DFT results

We ran HSE06 on the point defect Co$_{Al}$ in wurtzite aluminium nitride in P6$_{3}$mc, no. 186 (charge -1, spin 3/2, about C3v symmetry, nucleus: Al with 4 N at 1.84 to 1.91 Å, 3.11 Å from the atom with the most spin, mean of 6 alike) (remark: the isotropic part lacks core polarization) and found that its isotropic ²⁷Al hyperfine coupling a is 1.10 MHz and its axial ²⁷Al hyperfine coupling b (A∥ = a + 2b) is 0.56 MHz.
When a Mg$_{Al}$-Ga$_{Al}$ pair in sapphire (aluminum(III) oxide) (charge 0, spin 1/2, about C1 symmetry, nucleus: Al with 6 O at 1.83 to 2.01 Å, 1.84 Å from the atom with the most spin) is calculated with HSE06 (remark: the isotropic part lacks core polarization), the isotropic ²⁷Al hyperfine coupling a is -24.9 MHz and the axial ²⁷Al hyperfine coupling b (A∥ = a + 2b) is 1.06 MHz.